Simulation summary

Al1 Pd14 Zn1 (P4/mmm, No. 123), Pt incorporated on the Pd sublattice (Pt<sub>Pd</sub>) (site 1 of 5), substitution level 1/28 | r2SCAN-L | density of states within about 0.4 eV of the Fermi energy 1.124 states/eV per atom